Computed values

At the r²SCAN level, Hg₃Th (P6₃/mmc) shows a ρ of 13.94 g cm⁻³, an energy relative to competing phases of -37 meV atom⁻¹, an E_coh per atom of 2.14 eV per atom and an electronic density of states at the Fermi level N(E_F) of 0.52 per eV per atom. In experiments on Hg3Th (Ni3Sn type, P63/mmc), the density is 14.39 g/cm³ (calculated from X-ray lattice parameters).
According to r²SCAN+U, FeBiO₃ (Pna2₁) has a ρ of 7.66 g cm⁻³ and an energy relative to competing phases of 8 meV atom⁻¹. Experiment gives FeBiO3 (R3c) a density of 8.4 g/cm³.
According to r²SCAN, Nb₂N (P3̄m1) has a ρ of 8.08 g cm⁻³, an energy relative to competing phases of 133 meV atom⁻¹, an E_coh per atom of 6.80 eV per atom and an electronic density of states at the Fermi level N(E_F) of 0.40 per eV per atom. Experiment gives Nb2N (hexagonal, P63/mmc) a density of 8.31 g/cm³ (theoretical density).
According to r²SCAN, GdAlNb2O6 (C2/m) has a ρ of 6.20 g cm⁻³, an energy relative to competing phases of 48 meV atom⁻¹ and an E_coh per atom of 6.83 eV per atom.
According to r²SCAN, Al₃Hf₅N (P6₃/mcm) has a ρ of 10.33 g cm⁻³, an energy relative to competing phases of 50 meV atom⁻¹, an E_coh per atom of 6.01 eV per atom and an electronic density of states at the Fermi level N(E_F) of 0.56 per eV per atom.
According to r²SCAN+U, MnCoRbO₄ (P2₁/m) has a ρ of 4.73 g cm⁻³ and an energy relative to competing phases of -62 meV atom⁻¹.
At the r²SCAN+U+rVV10 level, NiS2O6F2 (P-3) shows a ρ of 3.08 g cm⁻³ and an energy relative to competing phases of -45 meV atom⁻¹.
At the r²SCAN level, Fe₃Ti (Fm3̄m) shows a ρ of 7.19 g cm⁻³, an energy relative to competing phases of 47 meV atom⁻¹, an E_coh per atom of 4.79 eV per atom and an electronic density of states at the Fermi level N(E_F) of 0.66 per eV per atom.
At the r²SCAN level, Ti₅Ge₂N₈ (Cmmm) shows a ρ of 5.56 g cm⁻³, an energy relative to competing phases of 224 meV atom⁻¹, an E_coh per atom of 5.78 eV per atom and an electronic density of states at the Fermi level N(E_F) of 0.20 per eV per atom.
At the r²SCAN+rVV10 level, In₃AuTe₅ (P1) shows a ρ of 6.38 g cm⁻³, an energy relative to competing phases of 5 meV atom⁻¹ and an E_coh per atom of 3.05 eV per atom.
At the r²SCAN level, Ga₄LiGeO₈ (R3m) shows a ρ of 5.65 g cm⁻³, an E_coh per atom of 4.76 eV per atom and an electronic density of states at the Fermi level N(E_F) of 0.09 per eV per atom.
According to r²SCAN+rVV10, ordered In₀.₈Ga₀.₂N (Pna2₁) has a ρ of 6.85 g cm⁻³, an energy relative to competing phases of 12 meV atom⁻¹ and an E_coh per atom of 4.01 eV per atom.